r²SCAN-L gives the BaPd2P4 (100) surface in I4/mmm (film 10.2 angstroms in thickness) a surface energy of 0.51 J/m².
HSE06 hybrid DFT predicts that Ca2ZnGa6 in C2/m has a computed band gap of 0.00 eV.